Simulation summary

Compound	Space group	Method	Remark	Formation energy referenced to the P2/m phases of Hf2ZrN3 and Hf2ZrC3 [meV/atom]
Hf2ZrC2N	P2/m	r²SCAN	doubtful: it includes the strain energy of another functional's geometry	-68.99